{"formula": "gaseous Co(O2CH)2", "case": "name: bis(formato)cobalt", "xc": "G0W0@ωB97X-D3(BJ)//ωB97X-D3(BJ)", "remark": "not checked against measurements", "BE of occupied level 13 (levels counted from the highest, degeneracies grouped) [eV]": 14.0, "BE of occupied level 14 (levels counted from the highest, degeneracies grouped) [eV]": 14.2, "BE of occupied level 15 (levels counted from the highest, degeneracies grouped) [eV]": 14.8, "BE of occupied level 16 (levels counted from the highest, degeneracies grouped) [eV]": 15.8, "BE of occupied level 17 (levels counted from the highest, degeneracies grouped) [eV]": 16.1, "BE of occupied level 18 (levels counted from the highest, degeneracies grouped) [eV]": 16.6}
{"formula": "gaseous Rh(acac)(cod)", "case": "name: (acetylacetonato)(1,5-cyclooctadiene)rhodium", "xc": "G0W0@ωB97X-D3(BJ)//ωB97X-D3(BJ)", "remark": "not checked against measurements", "BE of occupied level 13 (levels counted from the highest, degeneracies grouped) [eV]": 12.4, "BE of occupied level 14 (levels counted from the highest, degeneracies grouped) [eV]": 12.7, "BE of occupied level 15 (levels counted from the highest, degeneracies grouped) [eV]": 12.8, "BE of occupied level 16 (levels counted from the highest, degeneracies grouped) [eV]": 13.5, "BE of occupied level 17 (levels counted from the highest, degeneracies grouped) [eV]": 13.5, "BE of occupied level 18 (levels counted from the highest, degeneracies grouped) [eV]": 14.1}
{"formula": "gaseous Si(NMe2)3", "case": "name: tris(dimethylamido)silicon", "xc": "G0W0@ωB97X-D3(BJ)//ωB97X-D3(BJ)", "remark": "not checked against measurements", "BE of occupied level 13 (levels counted from the highest, degeneracies grouped) [eV]": 17.2, "BE of occupied level 14 (levels counted from the highest, degeneracies grouped) [eV]": 20.1, "BE of occupied level 15 (levels counted from the highest, degeneracies grouped) [eV]": 20.9, "BE of occupied level 16 (levels counted from the highest, degeneracies grouped) [eV]": 22.8, "BE of occupied level 17 (levels counted from the highest, degeneracies grouped) [eV]": 27.4, "BE of occupied level 18 (levels counted from the highest, degeneracies grouped) [eV]": 27.9}
{"formula": "gaseous Nb(O)HEt2", "case": "name: diethylhydridooxoniobium", "xc": "G0W0@ωB97X-D3(BJ)//ωB97X-D3(BJ)", "remark": "not checked against measurements", "BE of occupied level 13 (levels counted from the highest, degeneracies grouped) [eV]": 24.5, "BE of occupied level 14 (levels counted from the highest, degeneracies grouped) [eV]": 26.2}
{"formula": "gaseous Ru(CO)2(CNMe)", "case": "name: dicarbonyl(methyl isocyanide)ruthenium", "xc": "G0W0@ωB97X-D3(BJ)//ωB97X-D3(BJ)", "remark": "not checked against measurements", "BE of occupied level 13 (levels counted from the highest, degeneracies grouped) [eV]": 18.2, "BE of occupied level 14 (levels counted from the highest, degeneracies grouped) [eV]": 19.1, "BE of occupied level 15 (levels counted from the highest, degeneracies grouped) [eV]": 25.5, "BE of occupied level 16 (levels counted from the highest, degeneracies grouped) [eV]": 30.4, "BE of occupied level 17 (levels counted from the highest, degeneracies grouped) [eV]": 33.1, "BE of occupied level 18 (levels counted from the highest, degeneracies grouped) [eV]": 33.9}